{"formula": "the product complex of the gas-phase ligand exchange HfHF3 + SiH4 → HfH2F2 + SiH3F", "case": "singlet", "xc": "ωB97X-D3(BJ)", "Hf-F bond length (bond that breaks during the reaction) [Å]": 2.34, "Mayer bond order (MBO) of the Hf–F bond cleaved during the reaction": 0.21, "Si-H bond length (bond that breaks during the reaction) [Å]": 2.67, "Mayer bond order (MBO) of the Si–H bond cleaved during the reaction": 0.05, "separation of the hafnium and hydrogen atoms between which the reaction forms a bond [Å]": 1.88, "Mayer bond order of the new Hf–H bond made by the reaction": 0.90}